First-principles data

| Formula | Symmetry | System | measured | Method | Remark | Result |
|---|---|---|---|---|---|---|
| tetragonal CuMg2InS4(211) slab | I-42m | - | - | r²SCAN | - | surface energy σ 0.73 J/m2 |
| tetragonal Cd4PS2Cl | I-4 | - | - | HSE | - | calculated min. direct gap 1.95 eV; calculated band gap in the presence of spin-orbit coupling 1.94 eV |
| hexagonal Nb2Al2C | P63/mmc | - | - | r²SCAN | - | magnetic moment 0.00 μ_B/atom |
| La10Mg5Ga2Ge3O29 | P1 | - | - | PET-MAD corrected by r²SCAN+U, by classical dynamics | - | activation energy for O diffusion with 2% O vacancies from MD with a DFT-corrected potential 0.57 eV; log10 of the O tracer diffusion coefficient (or its upper bound) at 1200 K with 2% O vacancies, from MD with a DFT-corrected potential -6.09 cm²/s; log₁₀ σ_O (ionic, 1200 K, 2% of O sites vacant, value or upper limit) -0.51 log₁₀ of S/cm |
| tetragonal Re5IrAl7 | I4mm | - | - | GGA-PBEsol | - | formation enthalpy -0.35 eV atom⁻¹ |
| orthorhombic GaSi3C3N | Amm2 | - | - | r²SCAN | - | formation enthalpy -0.38 eV atom⁻¹ |
| rhombohedral Er3O3SeCl | R-3m | - | - | vdW-DF-cx | 4f levels left out | calculated min. direct gap 2.30 eV |
| orthorhombic TiSn3O8 | Pmm2 | - | - | r²SCAN | - | hydrogenic donor ionization energy E_D 25.8 meV; effective Bohr radius of a hydrogenic donor 16.6 Å; total (electronic + ionic) dielectric constant ε_0 for screening of a point charge 16.6 |
| YMn26Co27 | Pm-3m | - | - | r²SCAN | - | theoretical density 8.16 g cm⁻³; E_compound − E_competing phases 99 meV per atom; cohesive energy E_c 4.08 eV atom⁻¹; DOS at the Fermi level 0.78 per eV per atom |
| trigonal Ti2WC3 | P-3m1 | - | - | r²SCAN | - | mean surface energy of the equilibrium morphology 1.58 J/m2; area fraction of the dominant facet family in the Wulff shape 100 %; flatness of the equilibrium crystal shape 1; elongation of the Wulff polyhedron 1; ECS sphericity 0.81; formation energy of a 5 nm nanoparticle -0.520 eV atom⁻¹ |
| hexagonal LaIr3 | P63/mmc | - | - | r²SCAN+rVV10 | - | magnetic moment 0.00 μ_B/atom |
| trigonal Hf4TlGaPbN2(0001) slab | P3m1 | - | - | r²SCAN | on the Tl side of (0001), next to Tl | r2SCAN E_act for surface dissociation of H2 (gas-phase initial state) 1.12 eV; r2SCAN final-state (FS) energy of H2 split into neighbouring adsorbates 0.55 eV; transition-state (TS) energy for H2 splitting at the r2SCAN level 1.12 eV |
| tetragonal TlGaTe2 | I4/mcm | - | band gap = 1.2 eV (indirect) | HSE | - | calculated band-gap energy 0.92 eV |
| tetragonal MgGaAlO4 | P4122 | - | - | r²SCAN | - | shear modulus G 117 GPa; Young's modulus 294 GPa |
| alpha-ZnP2(001) slab | - | sites: 1 | - | the study of adsorption in the RPA (on RPBE's orbitals and r²SCAN's structures) | - | E_ads^RPA(CO) -0.23 eV |
| Rb2CuTaTe2Se2 | C2/c | - | - | r²SCAN+rVV10 | - | shear modulus G 7 GPa; Young's modulus 18 GPa |